LiCuFBr (No. 160) by GGA-PBE => formation energy per atom -1.41 eV atom⁻¹
Ag2In3 (P-3m1) by r²SCAN => average DOS within approximately ±0.2 eV of the Fermi level 0.374 states/eV per atom